At the DFT-PBE level, Al2AsSb (P-4m2) (remark: without LO-TO splitting) shows an ω_max(Γ) of 348 cm^-1.

At the Tersoff (force field) level, Si3Ge5 (P-43m) (-1% biaxial strain in the (001) plane) (remark: without LO-TO splitting) shows an ω_max(Γ) of 448 cm^-1.